First-principles data

monoclinic HfO2 (P21/c), N on O's site next to interstitial Li by HSE (remark: N_O–Li_i(+5) may not be converged) => metastable trap level E<sub>t</sub> − E<sub>v</sub> (5+/4+) 1.38 eV, metastable trap depth E<sub>c</sub> − E<sub>t</sub> (5+/4+) 4.31 eV